DFT results

- Re at the Σ3 (112)[1-10] symmetric tilt grain boundary of bcc W, on the most open W site of the GB, 1 solute/0.74 nm²: r²SCAN (remark: this method missed its lab check) segregation energy relative to a substitutional site in bulk W (negative = favorable segregation) -0.19 eV